compound, symmetry, system, method, result
orthorhombic Fe2CoNiB4, "Pmc21, No. 26", superlattice with a 2 + 2 repeat, PBEsol, average distance from Ni to its 7 nearest neighbors 2.123 Å
monoclinic Fe2NiPtB4, "Pm, No. 6", superlattice with a 2 + 2 repeat, PBEsol, average distance from Ni to its 7 nearest neighbors 2.129 Å; average distance from Pt to its 7 nearest neighbors 2.250 Å